Calculated properties

## TiNi₂Al (space group Fm3̄m, cubic)
DFT-r2SCAN results
volume: 13 Å^3/atom